Simulation summary

1. F11HHf3 (space group Iba2, No. 45): r2SCAN meta-GGA E_form -3.7 eV/atom
2. AsHg3ISe4 (space group P63mc, No. 186): HSE06+D3 E_form -0.3 eV/atom
3. HgRaSr (space group I4mm, No. 107): r2SCAN meta-GGA E_form -0.4 eV/atom
4. Cs4Se14Zr3 (space group C2/c, No. 15): r²SCAN+rVV10 E_form -1.2 eV/atom
5. BaGa3In (space group I4mm, No. 107): r2SCAN meta-GGA E_form -0.5 eV/atom
6. CuIn3Se6Tl2 (space group R3m, No. 160): r²SCANh E_form -0.6 eV/atom
7. NiZr3 (space group Cmcm, No. 63): r2SCAN meta-GGA E_form -0.2 eV/atom
8. MnPd2Sn (space group Fm-3m, No. 225): r2SCAN meta-GGA E_form -0.5 eV/atom
9. H6Na2O6Zr (space group P-3, No. 147): r²SCAN+rVV10 E_form -1.8 eV/atom
10. K3Li2P4Th3 (space group P-3m1, No. 164): r²SCAN+rVV10 E_form -1.1 eV/atom
11. SrTe3 (space group P-421m, No. 113): r²SCAN+rVV10 E_form -0.9 eV/atom
12. Ba2CuSe (space group Cmcm): r2SCAN meta-GGA E_form -1.1 eV/atom
13. H8Rh3 (space group Pm-3m, No. 221): r2SCAN meta-GGA E_form 0.0 eV/atom
14. ErMgTl (space group P-62m, No. 189): r2SCAN meta-GGA E_form -0.4 eV/atom
15. BaSrZnN2 (space group P4/mmm): r²SCAN+rVV10 E_form -0.7 eV/atom
16. Li3AlP2 (space group P-4m2): r²SCAN+rVV10 E_form -0.8 eV/atom